With r²SCAN+rVV10, we obtain for the reaction Si-O + HF → Si-F + H-O of one molecule with one Si-O bond in amorphous SiOCN network in which 11% of the atoms are hydrogen (simulation cell Si40O40N18C10H14) (at a single typical bond 1.66 Å long, where the attacked Si has 2 Si–O, 1 Si–N and 1 Si–C bonds and the leaving O has 2 O–Si bonds 120° apart) (remark: the glass is a bond-switching model; the attacked bond doesn't fully break) a zero-point energy (ZPE) contribution to the transition state energy, referenced to the isolated molecule and the empty glass of -0.01 eV and a ΔE_ZPE for the reaction (starting from the free gas and the empty glass) of 0.11 eV.
Calculations on the reaction Ge-O + H2O → Ge-OH + H-O of one molecule with one Ge-O bond in GeO2 glass (site selected as typical, Ge–O distance 1.75 Å, first shell of 4 O for the attacked Ge and 2 Ge for the leaving O, Ge–O–Ge = 122°) with r²SCAN+rVV10 (remark: a learned potential made the glass; the attacked bond doesn't fully break) yield a zero-point energy (ZPE) contribution to the transition state energy, referenced to the isolated molecule and the empty glass of 0.00 eV and a ΔE_ZPE for the reaction (starting from the free gas and the empty glass) of 0.11 eV.
With r²SCAN+rVV10, we obtain for the reaction SiH2(g) + CH3* → CH2(SiH3)* (insertion in a surface bond) at a surface Si atom on otherwise H-terminated 4H-SiC(0001) (Si-H at a neighbouring site, 0.98 nm² periodic surface cell) (remark: a structure isn't fully relaxed) a ZPE correction to the transition state energy, referenced to the separated reactants of 0.02 eV, a ΔZPE_ads before reaction of 0.07 eV and a ΔE_ZPE of the product state, referenced to the separated reactants of 0.11 eV.
Calculations on the reaction Hf-O + H2O → Hf-OH + H-O of one molecule with one Hf-O bond in Hf2Si2O5N2 glass (one bond selected for low ETS, r = 2.21 Å, CN(attacked Hf) = 6 O, CN(leaving O) = 3 Hf, θ(Hf–O–Hf) = 99° and 137° relative to the bond) with r²SCAN+rVV10 (remark: a learned potential made the glass; other bonds change too; the attacked bond doesn't fully break) yield a zero-point energy (ZPE) contribution to the transition state energy, referenced to the isolated molecule and the empty glass of -0.01 eV and a ΔE_ZPE for the reaction (starting from the free gas and the empty glass) of 0.11 eV.
Calculations on the reaction Si-N + H2S → Si-SH + H-N of one molecule with one Si-N bond in amorphous hydrogenated silicon carbonitride (a-SiCN:H) containing 39 at.% hydrogen (Si36N22C28H54 model) (Si bonded to 2 N and 2 C is attacked and N bonded to 1 H and 2 Si leaves, its remaining bonds at 116° and 118° to the one 1.77 Å bond chosen for a low TS) with r²SCAN+rVV10 (remark: the glass is a bond-switching model; the highest of 2 saddles; the attacked bond doesn't fully break; a higher saddle may lie on the way) yield a zero-point energy (ZPE) contribution to the transition state energy, referenced to the isolated molecule and the empty glass of 0.13 eV.
With r²SCAN+rVV10, we obtain for the reaction O-H* + HfCl4 → O-HfCl3* + HCl (first ligand exchange) on hydroxylated rutile SnO2(110) at terminal and bridging OH coverages of 4.7 and 4.7 per nm² (surface supercell of 1.29 nm²) (remark: sensitive to the slab's thickness) a ZPE correction to the transition state energy, referenced to the separated reactants of -0.04 eV and a ZPE(separated products) − ZPE(separated reactants) of -0.12 eV.
Calculations on the reaction Mg-O + H2O → Mg-OH + H-O of one molecule with one Mg-O bond in MgSiO3 glass (a single bond of length 1.91 Å selected for low TS energy, target Mg bound to 5 O, departing O bound to 1 Si plus 2 Mg at 88° and 170° from the bond) with r²SCAN+rVV10 (remark: a learned potential made the glass; other bonds change too; the attacked bond doesn't fully break) yield a zero-point energy (ZPE) contribution to the transition state energy, referenced to the isolated molecule and the empty glass of 0.08 eV and a ΔE_ZPE for the reaction (starting from the free gas and the empty glass) of 0.09 eV.
Calculations on the etch step SF4(g) → F (on 2 Sr) + F (on 3 Sr and 1 Ti) + SF2 (on 2 O and 2 Sr) (SF4 breaking its S-F bond) on clean tetragonal SrTiO3(001) with SrO as the outermost layer (cell area 1.21 nm²) with r²SCAN+rVV10 (remark: the saddle covers only a later part of the step) yield a ZPE correction to the transition-state energy (vs. separated reactants) of -0.01 eV.
Calculations on the reaction Si-Si + HF → Si-F + H-Si of one molecule with one Si-Si bond in amorphous SiOₓ with x = 1.75 (modelled as Si40O70) (at one 2.35 Å bond picked for a low product, with the attacked Si bonded to 3 O and 1 Si, and the leaving Si to 3 O and 1 Si at angles of 106°, 111° and 113° to the bond) with r²SCAN+rVV10 (remark: the glass is a bond-switching model; other bonds change too) yield a zero-point energy (ZPE) contribution to the transition state energy, referenced to the isolated molecule and the empty glass of -0.03 eV.
Calculations on the reaction Ru(C5H5)* + H2 → RuH* + CpH on amorphous SiO2 with 4.1 OH per nm², carrying the product of O-H* + RuCp2 → O-Ru(C5H5)* + CpH (supercell area of 1.45 nm²) with r²SCAN+rVV10 (remark: a structure isn't fully relaxed; one patch of a glass that a learned potential made; the precursor's own reaction is doubtful; the slab has a lower form) yield a ZPE correction to the transition-state energy, relative to the separated reactants of 0.19 eV.
With r²SCAN+rVV10, we obtain for the reaction Si-H + H2 → Si-H + H2 of one molecule with one Si-H bond in amorphous hydrogenated silicon with 10 at.% hydrogen content (simulated as H12Si108) (at one 1.49 Å bond picked as typical, with the attacked Si bonded to 1 H and 3 Si, and the leaving H to 1 Si) (remark: a learned potential made the glass; other bonds change too; some cells of the glass have a lower form) a zero-point energy (ZPE) contribution to the transition state energy, referenced to the isolated molecule and the empty glass of 0.04 eV.
Calculations on the reaction C4H10O3P* + H2 → BuPO3H2 + H* at a full inhibitor layer of butylphosphonic acid (bound by BuPO3H2 + OH* → PC4H10O3* + H2O; 4.7 per nm²) on amorphous Ta2O5 with 4.7 OH/nm² (supercell area of 1.27 nm²) with r²SCAN+rVV10 (remark: one patch of a glass that a learned potential made; the reference surface relaxed to a lower form; the slab has a lower form) yield a ZPE correction to the transition-state energy, relative to the separated reactants of 0.13 eV.
Calculations on the reaction Si-N + NH3 → Si-NH2 + H-N of one molecule with one Si-N bond in Si2N2O glass (single typical site: bond length 1.75 Å, Si under attack with 4 N neighbors, departing N with 3 Si neighbors and angles to the bond of 90° and 151°) with r²SCAN+rVV10 (remark: a learned potential made the glass; other bonds change too; the highest of 2 saddles; leaves out any barrier to the bond's final parting) yield a zero-point energy (ZPE) contribution to the transition state energy, referenced to the isolated molecule and the empty glass of 0.02 eV.